Simulation summary

Formula; Space group; Functional; Heat of formation [eV atom⁻¹]
F6LiNiSr; P-31c; r²SCAN+U; -2.96
pyrochlore terbium titanate; -; DFT (r2SCAN); -3.65
GdO3V; P-1; r²SCAN+U; -3.07
B4BaO12Y3; R32; DFT (r2SCAN); -3.13
AsPS3; Ima2; r²SCAN+rVV10; -0.12
Au11LaPd; C2/m; DFT (r2SCAN); -0.28
Ho3O6Sc; R-3; DFT (r2SCAN); -3.93
GaN2Zr3; P6_3/mmc; DFT (r2SCAN); -1.48